Simulation summary

Within DFT-PBEsol, PdRh (P4/mmm, #123) (-3.6% uniaxial strain along [110]) is found to have a lowest optical phonon at the zone centre (negative if imaginary) of 153.4 cm⁻¹.

A sheet of Bi3SbTe6 was studied in DFT (r2SCAN) (remark: doubtful), where its electron affinity equals 4.4 eV.

Within DFT-PBE, ordered Zr0.5Ti0.5Si (Pmn21, #31) (-3% biaxial strain in the (001) plane) is found to have a density of states within about 0.2 eV of the Fermi level of 0.321 states/eV per atom, an energy relative to the unstrained cell of 31.34 meV/atom and a mean in-plane stress, positive in tension of -10.54 GPa.

ε-Fe (+3% uniaxial strain along [11-20]) was studied in PET-OMAD-S (machine-learned potential), where its lowest optical phonon at the zone centre (negative if imaginary) equals 247.4 cm⁻¹.

Within DFT (LDA), Al3GaIn2N6 (P3m1, #156) is found to have an elastic constant C33 of 533.6 GPa, an elastic constant C44 of 137.4 GPa, a Poisson's ratio (Hill average) of 0.236, a longitudinal speed of sound in a polycrystal of 8.157 km/s, a transverse speed of sound in a polycrystal of 4.795 km/s and an elastic Debye temperature of 742.5 K.

Within SevenNet-0 (machine-learned potential), CrMoN2 (Pmm2) is found to have a bulk modulus of 342 GPa.

Within DFT-PBE, Co2Ge (Pnma, #62) (-0.75% uniaxial strain along [100]) is found to have a density of states within about 0.4 eV of the Fermi level of 1.018 states/eV per atom, a spin polarisation near the Fermi level of -29.04 %, a largest spin moment on one atom of 0.772 μB, an energy relative to the unstrained cell of 0.475 meV/atom and a uniaxial stress, positive in tension of -1.651 GPa.

Within DFT-PBE, HfN3TiV (P3m1, #156) is found to have a density of states within about 0.2 eV of the Fermi level of 0.462 states/eV per atom.